| formula | space group | system | method | remark | result |
|---|---|---|---|---|---|
| nickel monosilicide | Pnma, orthorhombic | P on Si's site near Si on Ni's site | LAK + defect scattering theory | not checked against measurements | residual resistivity in the dilute limit (averaged over directions) 25.6 μΩ cm per at.% |
| bixbyite indium(III) oxide | - | In-site Au, charge +1, spin 1/2, on the In site with 6 O at a mean 2.18 Å, about Ci symmetry, nucleus: In with 6 O at 2.13 to 2.23 Å, 3.87 Å from the atom with the most spin, mean of 2 alike | DD-PBE0 on HSE06 geometries | this charge is never the stable one; rough, as it's sensitive to the k-mesh; the isotropic part lacks core polarization | isotropic ¹¹⁵In hyperfine coupling a -27.2 MHz; axial ¹¹⁵In hyperfine coupling b (A∥ = a + 2b) 2.61 MHz |
| quicklime | Fm-3m, cubic | cleavage fracture on (211) planes, both surfaces Ca–O terminated, initial interplanar distance 0.98 Å at the cleavage plane | r²SCAN | - | traction (at a rigid opening of 0.15 Å) 12.5 GPa; traction (at a rigid opening of 0.3 Å) 21.1 GPa; traction (at a rigid opening of 0.45 Å) 26.4 GPa; traction (at a rigid opening of 0.6 Å) 29.3 GPa; traction (at a rigid opening of 0.8 Å) 30.6 GPa; traction (at a rigid opening of 1.05 Å) 29.3 GPa |
| surface-bound cyclo-CH(SiCl)CHCHCHCH on Si-terminated, (210)-oriented HfSi (unit cell with b < c < a) | - | - | rev-vdW-DF2 | this method missed its lab check | formation energy (against HCl(g), SiH4(g), CH4(g) and H2(g)) 3.32 eV |
| the reaction Al(iPr-amd)(CH3)2* → Al(CH3)2* + iPr-amd* on Co(0001) | - | iPr-amd: N,N'-diisopropylacetamidinate | rev-vdW-DF2 | this method missed its lab check; the barrier may be far too high, as the path may not begin at the reactant's lowest pose; only an estimate, as no saddle converged | activation barrier from the adsorbed reactant 1.03 eV; energy of the transition state relative to the gas-phase reactant -0.06 eV |
| NbSi2 | P6222 | Os on Si's site, rich limits set by the pure elements or spontaneous vacancies, ignoring other compounds | PBEsol on r²SCAN geometries | not checked against measurements | solution energy (Nb-rich, Os from bulk Os) 1.49 eV; solution energy (Si-rich, Os from bulk Os) 2.48 eV |
| Al(CH3)2Cl adsorbed on Al-terminated Al3Ta(110) precovered with 8.6 CH3 per nm² | - | 1.4 nm² cell | rev-vdW-DF2 | the layer has a lower arrangement that the search missed | longest Al-C bond length within the adsorbate 1.96 Å; Al-Cl bond length within the adsorbate 2.16 Å |
| m-hafnia | - | O-site C neighboring Hf-site Nb, charge state -2, total spin 1/2, O site with CN = 4 (avg. O–Hf 2.20 Å), point group ≈ C1 | r²SCAN on HSE06 geometries | - | net spin on all the C atoms 0.00 electrons; net spin on all the Hf atoms 0.10 electrons; net spin on all the Nb atoms 0.71 electrons; net spin on all the O atoms 0.19 electrons |
| amorphous In-Zn oxide (In:Zn = 1:5) | - | O atom (neighbours Zn at 1.96 Å (which has 4 O), Zn at 1.97 Å (4 O), Zn at 2.08 Å (4 O), Zn at 2.18 Å (3 O); 2.72 Å from the defect) at an O vacancy (charge 0; the missing O was bonded to 4 Zn; nearest metals Zn at 1.4 Å, Zn at 1.7 Å, Zn at 2.1 Å, Zn at 2.5 Å and Zn at 3.6 Å) | r²SCAN with a full core hole | such values missed their lab check; a learned potential made the glass | shift of the onset of the O K-edge absorption (relative to the same atom without the defect) 0.03 eV; shift of the centroid of the O K-edge absorption (relative to the same atom without the defect) -0.25 eV |
| Ir atom inserted into amorphous La2O3 | - | in the +3 charge state, mean over the most stable site of each cell | r²SCAN | this method missed its lab check; a learned potential made the glass | distance from Ir to its nearest atom 1.88 Å |
| dissociation of adsorbed CH3CH2OH into adsorbed CH3CH2O and H on CH2CHCH2-precovered Mo(110) (2.7 CH2CHCH2 per nm²) | - | cell cross-section 1.12 nm^2 | rev-vdW-DF2 | this method missed its lab check on clean surfaces' barriers; any barrier to entering the layer is left out | energy of the transition state relative to the gas-phase reactant -0.46 eV |
| clean MgO(100) surface | - | ordered monolayer of the alcohol C4H10O (R-OH → RO* + H*, R = butyl, H* on a surface anion), molecular coverage 3.79 nm⁻², 1 per periodic cell | rev-vdW-DF2 | this kind of calculation missed its lab check; such changes were mostly too negative; protons moved, so the layer isn't quite the equation's product | change in work function on coating (the step in the vacuum level, with no band bending) -0.37 eV |